First-principles data

[DFT-r2SCAN] Ni2ScTh2 in P4/mbm, no. 127: states at the Fermi level per eV per atom of its element (Th 6d) = 0.80, states at the Fermi level per eV per atom of its element (Th 5f) = 0.27, states at the Fermi level per eV per atom of its element (Sc 3d) = 0.62, states at the Fermi level per eV per atom of its element (Ni 3d) = 0.24
[DFT-r2SCAN] SnGaLa in P3m1, no. 156: states at the Fermi level per eV per atom of its element (La 5d) = 0.053, states at the Fermi level per eV per atom of its element (La 4f) = 0.011, states at the Fermi level per eV per atom of its element (Ga 4s) = 0.006, states at the Fermi level per eV per atom of its element (Ga 4p) = 0.014, states at the Fermi level per eV per atom of its element (Sn 5s) = 0.002, states at the Fermi level per eV per atom of its element (Sn 5p) = 0.024
[r²SCAN+rVV10] SnLa3N2 in Pmmn, no. 59: states at the Fermi level per eV per atom of its element (La 5d) = 0.19, states at the Fermi level per eV per atom of its element (La 4f) = 0.077, states at the Fermi level per eV per atom of its element (Sn 5s) = 0.017, states at the Fermi level per eV per atom of its element (Sn 5p) = 1.68, states at the Fermi level per eV per atom of its element (N 2p) = 0.23
[DFT-r2SCAN] Zn2Rh4FeHf in P4/mmm, no. 123: states at the Fermi level per eV per atom of its element (Hf 5d) = 0.20, states at the Fermi level per eV per atom of its element (Fe 3d) = 0.15, states at the Fermi level per eV per atom of its element (Rh 4d) = 0.13, states at the Fermi level per eV per atom of its element (Zn 3d) = 0.006
[r²SCAN+rVV10] Hg3Te2S in Cmc21, no. 36: states at the Fermi level per eV per atom of its element (Hg 5d) = 0.001, states at the Fermi level per eV per atom of its element (Te 5s) = 0.00, states at the Fermi level per eV per atom of its element (Te 5p) = 0.007, states at the Fermi level per eV per atom of its element (S 3p) = 0.005
[DFT-r2SCAN] Ni3Cr2B6 in Amm2, no. 38: states at the Fermi level per eV per atom of its element (Cr 3d) = 1.22, states at the Fermi level per eV per atom of its element (Ni 3d) = 0.55, states at the Fermi level per eV per atom of its element (B 2p) = 0.14
[DFT-r2SCAN] Li2Ac3OsO9 in P-3m1: states at the Fermi level per eV per atom of its element (Ac 6d) = 0.060, states at the Fermi level per eV per atom of its element (Ac 5f) = 0.019, states at the Fermi level per eV per atom of its element (Os 5d) = 1.75, states at the Fermi level per eV per atom of its element (O 2p) = 0.24
[DFT-r2SCAN] Fe4MnTi3 in P4/mmm, no. 123: states at the Fermi level per eV per atom of its element (Ti 3d) = 0.37, states at the Fermi level per eV per atom of its element (Mn 3d) = 0.63, states at the Fermi level per eV per atom of its element (Fe 3d) = 0.58
[DFT-r2SCAN] Ba2Au in Fm-3m: states at the Fermi level per eV per atom of its element (Ba 5d) = 1.34, states at the Fermi level per eV per atom of its element (Au 5d) = 0.045
[r²SCAN+rVV10] TaTiSe4 in C2/m, no. 12: states at the Fermi level per eV per atom of its element (Ti 3d) = 0.87, states at the Fermi level per eV per atom of its element (Ta 5d) = 0.82, states at the Fermi level per eV per atom of its element (Se 4p) = 0.12
[DFT-r2SCAN] ZnSr2Si in P21/m, no. 11: states at the Fermi level per eV per atom of its element (Sr 4d) = 0.11, states at the Fermi level per eV per atom of its element (Zn 3d) = 0.002, states at the Fermi level per eV per atom of its element (Si 3p) = 0.097
[DFT-r2SCAN] Pt9FeY2 in P4/mmm, no. 123: states at the Fermi level per eV per atom of its element (Y 4d) = 0.19, states at the Fermi level per eV per atom of its element (Fe 3d) = 0.31, states at the Fermi level per eV per atom of its element (Pt 5d) = 0.63
[DFT-r2SCAN] InCu2La8 in C2/m, no. 12: states at the Fermi level per eV per atom of its element (La 5d) = 0.80, states at the Fermi level per eV per atom of its element (La 4f) = 0.090, states at the Fermi level per eV per atom of its element (Cu 3d) = 0.077, states at the Fermi level per eV per atom of its element (In 5s) = 0.025, states at the Fermi level per eV per atom of its element (In 5p) = 0.38
[DFT-r2SCAN] PdCaSb in P-6m2, no. 187: states at the Fermi level per eV per atom of its element (Ca 3d) = 0.20, states at the Fermi level per eV per atom of its element (Pd 4d) = 0.23, states at the Fermi level per eV per atom of its element (Sb 5s) = 0.017, states at the Fermi level per eV per atom of its element (Sb 5p) = 0.51
[DFT-r2SCAN] Ir6Ni5Co in Immm, no. 71: states at the Fermi level per eV per atom of its element (Co 3d) = 0.63, states at the Fermi level per eV per atom of its element (Ni 3d) = 0.59, states at the Fermi level per eV per atom of its element (Ir 5d) = 0.91
[DFT-r2SCAN] Sc6CAs2 in P21/c, no. 14: states at the Fermi level per eV per atom of its element (Sc 3d) = 0.73, states at the Fermi level per eV per atom of its element (C 2p) = 0.078, states at the Fermi level per eV per atom of its element (As 4s) = 0.006, states at the Fermi level per eV per atom of its element (As 4p) = 0.049
[DFT-r2SCAN] PdIrRe6 in P-6m2, no. 187: states at the Fermi level per eV per atom of its element (Re 5d) = 0.49, states at the Fermi level per eV per atom of its element (Ir 5d) = 0.38, states at the Fermi level per eV per atom of its element (Pd 4d) = 0.16
[DFT-r2SCAN] CuPtNbMg in F-43m, no. 216: states at the Fermi level per eV per atom of its element (Nb 4d) = 0.58, states at the Fermi level per eV per atom of its element (Pt 5d) = 0.076, states at the Fermi level per eV per atom of its element (Cu 3d) = 0.12
[DFT-r2SCAN] GaMg5Sc6 in Cmmm, no. 65: states at the Fermi level per eV per atom of its element (Sc 3d) = 1.46, states at the Fermi level per eV per atom of its element (Ga 4s) = 0.009, states at the Fermi level per eV per atom of its element (Ga 4p) = 0.20
[DFT-r2SCAN] MgY3La3S8 in R-3m, no. 166: states at the Fermi level per eV per atom of its element (La 5d) = 0.60, states at the Fermi level per eV per atom of its element (La 4f) = 0.13, states at the Fermi level per eV per atom of its element (Y 4d) = 0.44, states at the Fermi level per eV per atom of its element (S 3p) = 0.041
[DFT-r2SCAN] Ga3Au2Sc3 in Cmcm, no. 63: states at the Fermi level per eV per atom of its element (Sc 3d) = 0.75, states at the Fermi level per eV per atom of its element (Au 5d) = 0.088, states at the Fermi level per eV per atom of its element (Ga 4s) = 0.016, states at the Fermi level per eV per atom of its element (Ga 4p) = 0.32
[DFT-r2SCAN] Sr2Pt4InGe3 in P-4m2: states at the Fermi level per eV per atom of its element (Sr 4d) = 0.47, states at the Fermi level per eV per atom of its element (Pt 5d) = 0.36, states at the Fermi level per eV per atom of its element (In 5s) = 0.047, states at the Fermi level per eV per atom of its element (In 5p) = 0.50, states at the Fermi level per eV per atom of its element (Ge 4s) = 0.056, states at the Fermi level per eV per atom of its element (Ge 4p) = 0.52
[DFT-r2SCAN] RhRuSc2 in Fm-3m, no. 225: states at the Fermi level per eV per atom of its element (Sc 3d) = 0.39, states at the Fermi level per eV per atom of its element (Ru 4d) = 0.34, states at the Fermi level per eV per atom of its element (Rh 4d) = 0.20
[DFT-r2SCAN] InZn2Mg in P4/mmm, no. 123: states at the Fermi level per eV per atom of its element (Zn 3d) = 0.008, states at the Fermi level per eV per atom of its element (In 5s) = 0.065, states at the Fermi level per eV per atom of its element (In 5p) = 0.45
[r²SCAN+U] Np2Cs5F12 in P-1, no. 2: states at the Fermi level per eV per atom of its element (Np 6d) = 0.033, states at the Fermi level per eV per atom of its element (Np 5f) = 4.09, states at the Fermi level per eV per atom of its element (F 2p) = 0.041
[DFT-r2SCAN] Zn3Pd8P2 in Cmmm, no. 65: states at the Fermi level per eV per atom of its element (Pd 4d) = 0.16, states at the Fermi level per eV per atom of its element (Zn 3d) = 0.005, states at the Fermi level per eV per atom of its element (P 3p) = 0.39
[DFT-r2SCAN] Sn2AgRhLa in P4/nmm, no. 129: states at the Fermi level per eV per atom of its element (La 5d) = 0.63, states at the Fermi level per eV per atom of its element (La 4f) = 0.095, states at the Fermi level per eV per atom of its element (Rh 4d) = 0.47, states at the Fermi level per eV per atom of its element (Ag 4d) = 0.059, states at the Fermi level per eV per atom of its element (Sn 5s) = 0.028, states at the Fermi level per eV per atom of its element (Sn 5p) = 0.42
[r²SCAN+rVV10] InPd3Sb8 in R-3, no. 148: states at the Fermi level per eV per atom of its element (Pd 4d) = 0.20, states at the Fermi level per eV per atom of its element (In 5s) = 0.043, states at the Fermi level per eV per atom of its element (In 5p) = 0.13, states at the Fermi level per eV per atom of its element (Sb 5s) = 0.060, states at the Fermi level per eV per atom of its element (Sb 5p) = 0.52
[DFT-r2SCAN] Rh3Ni in I4/mmm, no. 139: states at the Fermi level per eV per atom of its element (Ni 3d) = 1.17, states at the Fermi level per eV per atom of its element (Rh 4d) = 0.94
[DFT-r2SCAN] AgZr5Sb3 in P63/mcm, no. 193: states at the Fermi level per eV per atom of its element (Zr 4d) = 0.73, states at the Fermi level per eV per atom of its element (Ag 4d) = 0.075, states at the Fermi level per eV per atom of its element (Sb 5s) = 0.009, states at the Fermi level per eV per atom of its element (Sb 5p) = 0.084
[DFT-r2SCAN] Ga2LaCa in P4/mmm, no. 123: states at the Fermi level per eV per atom of its element (Ca 3d) = 0.34, states at the Fermi level per eV per atom of its element (La 5d) = 0.79, states at the Fermi level per eV per atom of its element (La 4f) = 0.12, states at the Fermi level per eV per atom of its element (Ga 4s) = 0.042, states at the Fermi level per eV per atom of its element (Ga 4p) = 0.48
[DFT-r2SCAN] CuCoZr2 in Fm-3m, no. 225: states at the Fermi level per eV per atom of its element (Zr 4d) = 0.89, states at the Fermi level per eV per atom of its element (Co 3d) = 0.23, states at the Fermi level per eV per atom of its element (Cu 3d) = 0.13